First-principles data

amorphous SiO2 surface bearing 4.1 OH groups per nm², reaction AlH3(NMe3) → AlH3* + NMe3 (AlH3(NMe3) = trihydrido(trimethylamine)aluminium), slab cell with a surface area of 1.45 nm² / r²SCAN+rVV10 (remark: one patch of a glass that a learned potential made; the saddle may be that of another motion; the slab has a lower form) / Al–O separation at the saddle point for the bond that forms: 1.98 Å / dTS(Al–N) of the bond cleaved in the reaction: 3.65 Å / lower limit of the transition-state imaginary frequency: 59 1/cm